Calculated properties

crystal  system  theory  distance r(B–O) to the 4th nearest O (counting atoms neighbouring B or its site before relaxation) [angstrom]  B–O bond-stretching force constant (4th closest O atom among the neighbours of B and of its original site) [eV/Å²]  distance r(B–O) to the 5th nearest O (counting atoms neighbouring B or its site before relaxation) [angstrom]  B–O bond-stretching force constant (5th closest O atom among the neighbours of B and of its original site) [eV/Å²]  distance r(B–O) to the 6th nearest O (counting atoms neighbouring B or its site before relaxation) [angstrom]  B–O bond-stretching force constant (6th closest O atom among the neighbours of B and of its original site) [eV/Å²]
m-HfO2  B_Hf center, charge +3, B relaxed off the site, like an interstitial beside a vacancy  r2SCAN  2.08  -2.8  2.76  0.2  2.91  -0.1